Formula & System & Functional & Remark & Result \\
\hline
amorphous In-Ga-Zn oxide (In:Ga:Zn = 2:1:1) & O atom (bonded to 2 In and 1 Ga at 1.81 to 2.22 Å), defect-free, quenched sample 4 & r²SCAN & such values missed their lab check; a learned potential made the glass & ¹⁷O NMR quadrupolar coupling parameter C_Q 4.78 MHz; η (EFG) 0.39 \\
low-density amorphous InGaZnO$_4$ (4.75 g/cm³) & O atom (bonded to 2 In and 1 Ga; 3.85 Å from the defect) at an O vacancy (charge +2; the missing O was bonded to 2 In and 1 Zn; nearest metals In at 2.5 Å, Zn at 2.6 Å, In at 2.7 Å, Ga at 3.3 Å and Ga at 3.6 Å) & HSE06 on r2SCAN geometries & such values missed their lab check; a learned potential made the glass; the structure isn't a minimum in HSE06; includes a lasting rearrangement of the glass & ¹⁷O NMR quadrupolar coupling parameter C_Q 4.25 MHz \\
amorphous In-Ga-Zn oxide (In:Ga:Zn = 5:1:6) & O atom (bonded to 2 In and 2 Zn; to 2 In and 1 Zn without the defect; 3.29 Å from the defect) at an O vacancy holding one H (charge -1; as H on metal; the missing O was bonded to 3 In; nearest metals In at 1.9 Å, In at 2.2 Å, In at 2.4 Å, In at 2.5 Å and Ga at 3.6 Å) & LAK on r2SCAN geometries & such values missed their lab check; a learned potential made the glass; it may ionize in a larger cell; metals trap two of the electrons, and in HSE06 such forms are almost never as stable as charge +1; includes a lasting rearrangement of the glass & ¹⁷O NMR quadrupolar coupling parameter C_Q 3.50 MHz \\
amorphous indium zinc oxide with an atomic In:Zn ratio of 1:2 & O atom (bonded to 4 Zn; 3.77 Å from the defect) at an O vacancy holding two H (charge 0; as two H on metals; the missing O was bonded to 2 In and 2 Zn; nearest metals Zn at 1.9 Å, In at 2.1 Å, In at 2.2 Å, Zn at 3.0 Å and Zn at 3.3 Å) & r²SCAN & such values missed their lab check; a learned potential made the glass & ¹⁷O NMR quadrupolar coupling parameter C_Q -0.86 MHz; η (EFG) 0.51 \\
amorphous indium zinc oxide with an atomic In:Zn ratio of 2:1 & O atom (bonded to 2 In and 1 Zn; 3.14 Å from the defect) at an O vacancy (charge +2; the missing O was bonded to 3 In; nearest metals In at 2.1 Å, In at 2.6 Å, In at 3.4 Å, In at 3.5 Å and In at 3.5 Å) & HSE06 on r2SCAN geometries & such values missed their lab check; a learned potential made the glass & ¹⁷O NMR quadrupolar coupling parameter C_Q 4.64 MHz \\
amorphous 1:3:2 indium-gallium-zinc oxide & O atom (bonded to 2 In, 1 Ga and 1 Zn at 1.99 to 2.18 Å), defect-free, quenched sample 3 & r²SCAN & such values missed their lab check; a learned potential made the glass & ¹⁷O NMR quadrupolar coupling parameter C_Q -2.54 MHz; η (EFG) 0.12 \\
amorphous In-Ga-Zn oxide (In:Ga:Zn = 4:2:3) & O atom (bonded to 2 In and 2 Zn; 3.64 Å from the defect) at interstitial H (charge -1; as a hydroxyl; nearest metals In at 2.6 Å, In at 2.7 Å, In at 3.0 Å, Zn at 3.0 Å and In at 3.2 Å) & HSE06 on r2SCAN geometries & such values missed their lab check; a learned potential made the glass; metals trap two of the electrons, and in HSE06 such forms are almost never as stable as charge +1 & ¹⁷O NMR quadrupolar coupling parameter C_Q 1.79 MHz \\
amorphous In2O3 & O atom (bonded to 3 In; 3.82 Å from the defect) at interstitial H (charge -1; as a hydroxyl; nearest metals In at 2.6 Å, In at 2.7 Å, In at 3.0 Å, In at 3.1 Å and In at 3.2 Å) & HSE06 on r2SCAN geometries & such values missed their lab check; a learned potential made the glass; it may ionize in a larger cell; metals trap two of the electrons, and in HSE06 such forms are almost never as stable as charge +1; includes a lasting rearrangement of the glass & ¹⁷O NMR quadrupolar coupling parameter C_Q 5.25 MHz \\
amorphous 3:1:2 indium-gallium-zinc oxide & O atom (bonded to 2 In and 2 Zn; 3.37 Å from the defect) (the lower in coupling of 2 such) at an O vacancy holding one H (charge +1; as H on metal; the missing O was bonded to 3 In; nearest metals In at 2.1 Å, In at 2.2 Å, In at 2.6 Å, Zn at 3.3 Å and Zn at 3.5 Å) & r²SCAN & such values missed their lab check; a learned potential made the glass & ¹⁷O NMR quadrupolar coupling parameter C_Q -1.79 MHz; η (EFG) 0.56 \\
amorphous indium gallium oxide with an atomic In:Ga ratio of 2:1 & O atom (bonded to 3 In and 1 Ga; 3.87 Å from the defect) at an O vacancy (charge 0; the missing O was bonded to 4 In; nearest metals In at 1.9 Å, In at 2.1 Å, In at 2.2 Å, In at 2.6 Å and In at 3.6 Å) & r²SCAN & such values missed their lab check; a learned potential made the glass; it may ionize in a larger cell & ¹⁷O NMR quadrupolar coupling parameter C_Q -1.95 MHz; η (EFG) 0.71 \\
amorphous 1:2:1 indium-gallium-zinc oxide & O atom (bonded to 3 Ga; 2.84 Å from the defect) at an O vacancy (charge 0; the missing O was bonded to 2 Ga and 1 Zn; nearest metals Zn at 1.6 Å, Ga at 1.6 Å, Ga at 1.6 Å, Ga at 3.1 Å and Ga at 3.3 Å) & HSE06 on r2SCAN geometries & such values missed their lab check; a learned potential made the glass & ¹⁷O NMR quadrupolar coupling parameter C_Q -3.73 MHz \\
amorphous indium zinc oxide with an atomic In:Zn ratio of 1:5 & O atom (bonded to 4 Zn at 1.95 to 2.33 Å), defect-free, quenched sample 2 & r2SCAN with semicore states & such values missed their lab check; a learned potential made the glass & ¹⁷O NMR quadrupolar coupling parameter C_Q 2.99 MHz \\
amorphous indium zinc oxide with an atomic In:Zn ratio of 1:1 & O atom (bonded to 3 In and 1 Zn at 1.90 to 2.21 Å), defect-free, quenched sample 4 & r2SCAN with semicore states & such values missed their lab check; a learned potential made the glass & ¹⁷O NMR quadrupolar coupling parameter C_Q -1.58 MHz \\
amorphous In-Ga-Zn oxide (In:Ga:Zn = 1:1:2) & O atom (bonded to 1 In and 3 Zn; 3.44 Å from the defect) at an O vacancy (charge +2; the missing O was bonded to 1 In, 1 Ga and 2 Zn; nearest metals Zn at 2.4 Å, Zn at 2.4 Å, Ga at 2.6 Å, Zn at 3.3 Å and Ga at 3.4 Å) & HSE06 on r2SCAN geometries & such values missed their lab check; a learned potential made the glass; includes a lasting rearrangement of the glass & ¹⁷O NMR quadrupolar coupling parameter C_Q -3.06 MHz \\